Calculated properties

compound, space group, case, functional, remark, result
reaction Ir(MeCp)(cod)* + O* → Ir(MeCp)* + cyclo[CH(O)CH2CH2CHCHCH2CH2CH]* on Ir(100), -, "cod: 1,5-cyclooctadiene", rev-vdW-DF2, this method puts whole depositions too far uphill, ΔEr (each adsorbed species calculated separately) -2.99 eV
antipolar orthorhombic (Pbca) HfO2 with Y on 6.25% of the cation sites and compensating vacancies on 1.56% of the O sites, -, "clamped to the polar phase's (111) plane at -1% biaxial strain, in its own lowest orientation, one quasi-random Hf30Y2O63 cell", HSE06 on r²SCAN+rVV10 geometries, not checked against measurements, "ΔE_HOMO relative to the polar Pca2_1 film, aligned at the anions -0.14 eV; CBM relative to the polar Pca21 film's CBM, anion-aligned 0.44 eV"
amorphous oxide of In and Ga in the atomic ratio 1:1, -, "O atom (bonded to 2 In and 2 Ga; 3.39 Å from the defect) at an O vacancy with one H 3.3 Å away (charge -1; as H on metal; the missing O was bonded to 1 In and 2 Ga; the metals nearest to the vacant site are In at 1.5 Å, Ga at 1.7 Å, Ga at 2.7 Å, Ga at 3.5 Å and In at 3.7 Å)", LAK on r²SCAN geometries, "such values missed their lab check; a learned potential made the glass; metals trap two of the electrons, and in HSE06 such forms are almost never as stable as charge +1", ¹⁷O NMR quadrupolar coupling parameter C_Q 3.27 MHz
gaseous SiF4(NH3), -, name: amminetetrafluorosilicon, binary-encounter-Bethe (BEB) theory on G0W0 levels//ωB97X-D3(BJ), not checked against measurements, electron-impact ionisation rate coefficient for Maxwellian electrons at kT = 2 eV 2.7e-17 m³/s; electron-impact ionisation rate coefficient for Maxwellian electrons at kT = 3 eV 4.6e-16 m³/s; electron-impact ionisation rate coefficient for Maxwellian electrons at kT = 5 eV 5.2e-15 m³/s; electron-impact ionisation rate coefficient for Maxwellian electrons at kT = 10 eV 4.2e-14 m³/s
an O vacancy with added F near the interface of Al2O3 on GaN(0001), -, "1.1 Å into the amorphous Al2O3 from interface 1, the Ga face, (0001), of GaN against Al2O3", hybrid DFT (HSE06), one site in one model; includes a wider rearrangement of the stack; not checked against measurements, "F binding energy (positive if bound) relative to interstitial F 5.2 Å into amorphous Al₂O₃, Fermi level at the CBM of GaN 0.22 eV"
GaAs (F-43m) with Pb on 3.12% of the Ga sites (6.9×10²⁰ cm⁻³), -, "periodic array of neutral dopants, at the undoped r2SCAN lattice, no spin-orbit coupling", DFT (r2SCAN), not checked against measurements; its carriers are neither clearly free nor bound, dopant-induced VB edge shift (host-core reference) -0.005 eV; unfolded spectral weight of the valence band maximum 98 %; proportion of the VBM wavefunction residing on Pb 1.2 %; minority-spin VBM minus majority-spin VBM 0.004 eV
a-InGaZnO (In:Ga:Zn = 4:1:1), -, "In atom (bonded to 6 O; 2.58 Å from the defect) at interstitial H (charge +1; as a hydroxyl; nearest metals In at 2.4 Å, In at 2.6 Å, In at 2.7 Å, Ga at 2.8 Å and Ga at 2.8 Å)", LAK on r²SCAN geometries, "such values missed their lab check, which had only other elements; a learned potential made the glass; includes a lasting rearrangement of the glass", ¹¹⁵In nuclear quadrupole coupling constant (C_Q) -47 MHz
RhSi, Pnma, "Mn migration by the interstitial mechanism, axes b < a < c", optB86b-vdW on r²SCAN geometries, not checked against measurements, "energy barrier for migration parallel to [010] 1.13 eV; in-plane migration barrier, (100) plane 1.25 eV; Em (3D) 1.82 eV; solution energy at the highest saddle point, relative to bulk Mn 3.65 eV"